Computed values

r2SCAN+rVV10 shifted to the HSE06 gap run on BiCdInS4 in Imma, #74 finished: refractive index extrapolated to infinite wavelength = 2.74, optical dielectric constant = 7.51, 589 nm refractive index = 3.00, long-wavelength birefringence = 0.028, 589 nm birefringence = 0.048, direct-transition absorption onset at α = 1 × 10⁴ cm⁻¹ = 2.55 eV
r²SCAN run on Sc6O2N in R-3, #148 finished: volume = 16 Å^3/atom
r2SCAN+rVV10 run on YH2Cl in R-3m finished: average volume of yttrium atoms by Bader partitioning = 13.4 Å³, average volume of hydrogen atoms by Bader partitioning = 7.7 Å³, average volume of chlorine atoms by Bader partitioning = 28.6 Å³
r²SCAN run on lithium peroxide (Li2O2) in R3m, #160 finished: average volume of lithium atoms by Bader partitioning = 2.8 Å³, average volume of oxygen atoms by Bader partitioning = 13.4 Å³